Simulation summary

the Cr2ThSi2C(102) surface (P4/mmm, tetragonal) was studied in r²SCAN, where its surface energy equals 1.77 J/m².
the iron molybdenum oxide Fe2MoO6 (Pm, monoclinic) was studied in r²SCAN+U, where its calculated band gap equals 2.36 eV.